DFT results

| Compound | Symmetry | Method | Result |
|---|---|---|---|
| CdSb2 | I4122, No. 98 | r2SCAN+rVV10 | average QTAIM charge of Cd 0.40 e; average QTAIM charge of Sb -0.20 e |
| C13H10ClNO2 | P-1, No. 2 | r2SCAN+rVV10 | average QTAIM charge of C 0.19 e; average QTAIM charge of H 0.17 e; average QTAIM charge of O -1.25 e; average QTAIM charge of N -1.34 e; average QTAIM charge of Cl -0.26 e |
| BaInGaF6 | P3m1, No. 156 | r2SCAN | average QTAIM charge of Ba 1.76 e; average QTAIM charge of In 0.95 e; average QTAIM charge of Ga 2.17 e; average QTAIM charge of F -0.81 e |
| LaRuIn4 | Cmcm, No. 63 | r2SCAN | average QTAIM charge of La 1.42 e; average QTAIM charge of Ru -1.02 e; average QTAIM charge of In -0.10 e |
| SrCuAl3 | I4mm, No. 107 | r2SCAN | average QTAIM charge of Sr 1.31 e; average QTAIM charge of Cu -1.86 e; average QTAIM charge of Al 0.18 e |
| C14H8CuF4N4O4 | P-1, No. 2 | r2SCAN+rVV10 | average QTAIM charge of Cu 1.17 e; average QTAIM charge of C 0.71 e; average QTAIM charge of O -1.23 e; average QTAIM charge of N -1.33 e; average QTAIM charge of H 0.23 e; average QTAIM charge of F -0.68 e |
| Ca3H5Br | Cmcm, No. 63 | r2SCAN | average QTAIM charge of Ca 1.49 e; average QTAIM charge of H -0.73 e; average QTAIM charge of Br -0.83 e |
| tinaksite (K2NaCa2TiSi7O19(OH)) | - | r2SCAN | average QTAIM charge of K 0.90 e; average QTAIM charge of Na 0.89 e; average QTAIM charge of Ca 1.63 e; average QTAIM charge of Ti 2.39 e; average QTAIM charge of H 0.63 e; average QTAIM charge of Si 3.33 e |